DFT results

Ge8SiC7 [P3m1]; GFN1-xTB (tight binding) (remark: doubtful: it relaxed to a cell whose proportions differ from the given one's by over 8%); density of states within about 0.4 eV of the Fermi energy 0.250 states/eV per atom
As4 Ga1 In5 P2 [P4mm, No. 99], under 3 GPa pressure; PBEsol; density of states within about 0.4 eV of the Fermi energy 0.462 states/eV per atom
Cr-Cu compound CrCu₃ [I4/mmm, No. 139]; HSE06; density of states within about 0.4 eV of the Fermi energy 0.219 states/eV per atom; highest phonon frequency at q = 0 for the cell used in the calculation 246.5 cm-1; largest single-site spin moment (m_max) 3.867 μ_B
manganese hafnium zirconium sulfide (Mn₂HfZr₂S₈) [C2/m, No. 12]; LDA (VWN); density of states within about 0.4 eV of the Fermi energy 0.285 states/eV per atom; spin polarisation near the Fermi level -0.26 %; largest single-site spin moment (m_max) 3.902 μ_B
vanadium molybdenum niobium oxide (VMo₂NbO₈) [P2/m, No. 10], (100)-plane biaxial strain: +1%; r2SCAN; density of states within about 0.4 eV of the Fermi energy 0.598 states/eV per atom; E(ε) − E(0) 1.765 meV atom⁻¹; average in-plane stress (tensile positive) 2.776 GPa
Mn-Fe-Pt-Ni compound MnFePtNi₉ [P4mm, No. 99], (001)-plane biaxial strain: -2.4%; PBEsol; density of states within about 0.4 eV of the Fermi energy 1.202 states/eV per atom; spin polarisation near the Fermi level -26.83 %; largest single-site spin moment (m_max) 3.128 μ_B; E(ε) − E(0) 12.13 meV atom⁻¹; average in-plane stress (tensile positive) -7.798 GPa
LaY2O4 [Cmcm], +1.5% biaxial strain in the (001) plane; HISS (remark: doubtful: the average over energy may be far from the value at the Fermi level itself, and can even change the other way); density of states within about 0.4 eV of the Fermi energy 0.140 states/eV per atom
tantalum niobium molybdenum sulfide (TaNb₂MoS₈) [Pmm2, No. 25], +1% [100] uniaxial strain; GFN1-xTB (tight binding) (remark: doubtful: this method may have relaxed the cell to another structure than the given one); density of states within about 0.4 eV of the Fermi energy 0.717 states/eV per atom; σ_uniaxial (tensile > 0) 1.112 GPa
Cr2 Ir1 O8 P1 [Cmmm, No. 65]; PBEsol; density of states within about 0.4 eV of the Fermi energy 0.287 states/eV per atom; spin polarisation near the Fermi level 77.40 %; largest single-site spin moment (m_max) 2.272 μ_B
Ti-Mo-Cu compound Ti₆MoCu [Cmmm, No. 65]; PBEsol (remark: doubtful: it relaxed to a cell whose proportions differ from the given one's by over 8%); density of states within about 0.4 eV of the Fermi energy 1.296 states/eV per atom; energy relative to the ordered I4/mmm structure -2.409 meV atom⁻¹
As1 In2 P1 [Imm2, No. 44]; HSE06; density of states within about 0.4 eV of the Fermi energy 0.415 states/eV per atom
As1 Sb2 Se1 Y4 [P2/m, No. 10]; r2SCAN; density of states within about 0.4 eV of the Fermi energy 0.254 states/eV per atom
Ta-Al compound Ta₅Al₆ [Cmmm, No. 65]; r2SCAN-L; density of states within about 0.4 eV of the Fermi energy 0.504 states/eV per atom
As [Pm-3m]; rev-vdW-DF2; density of states within about 0.4 eV of the Fermi energy 0.340 states/eV per atom; Hill shear modulus 28.14 GPa; Hill-averaged Young's modulus 75.60 GPa; νH 0.343; vs lab value: As (R-3m): Young's modulus 75.8 GPa
Ta-W-Mo compound TaW₂Mo₅ [P4₂/mmc, No. 131]; TPSS; density of states within about 0.4 eV of the Fermi energy 0.491 states/eV per atom; energy relative to the ordered I4/mmm structure -0.091 meV atom⁻¹
hafnium titanium tin selenide (HfTiSn₂Se₈) [P1̄, No. 2]; r2SCAN+D3(BJ) (remark: doubtful: the average over energy may be far from the value at the Fermi level itself, and can even change the other way); density of states within about 0.4 eV of the Fermi energy 0.264 states/eV per atom
titanium aluminum oxide (TiAlO₃) [Pnma, No. 62], +1.5% [010] uniaxial strain; PBEsol; density of states within about 0.4 eV of the Fermi energy 0.426 states/eV per atom; spin polarisation near the Fermi level 97.31 %; largest single-site spin moment (m_max) 0.903 μ_B; E(ε) − E(0) 0.871 meV atom⁻¹; σ_uniaxial (tensile > 0) 2.301 GPa
calcium tungsten nitride (Ca₃W₂N₆) [I4/mmm, No. 139]; SCAN; density of states within about 0.4 eV of the Fermi energy 0.082 states/eV per atom
yttrium gallium selenide (Y₃GaSe₂) [C2/c, No. 15]; MGGAC; density of states within about 0.4 eV of the Fermi energy 0.276 states/eV per atom
YMn3Zn9 [C2/m]; PBEsol (remark: not the ground state); density of states within about 0.4 eV of the Fermi energy 0.691 states/eV per atom; spin polarisation near the Fermi level -30.30 %; largest single-site spin moment (m_max) 2.776 μ_B
uranium rhenium boride (UReB₄) [Cmmm, No. 65]; HSE06; density of states within about 0.4 eV of the Fermi energy 0.398 states/eV per atom
Pb2Si11C [Imm2]; r2SCAN; density of states within about 0.4 eV of the Fermi energy 0.165 states/eV per atom
neptunium nickel germanide (NpNi₂Ge₂) [P4/mmm, No. 123], +0.5% [001] uniaxial strain; r2SCAN; density of states within about 0.4 eV of the Fermi energy 1.102 states/eV per atom; largest single-site spin moment (m_max) 3.590 μ_B; E(ε) − E(0) 0.218 meV atom⁻¹; σ_uniaxial (tensile > 0) 0.517 GPa
Ta3Nb2Fe [Cmmm], spins alternating (001) planes; HSE06; density of states within about 0.4 eV of the Fermi energy 0.877 states/eV per atom; largest single-site spin moment (m_max) 2.858 μ_B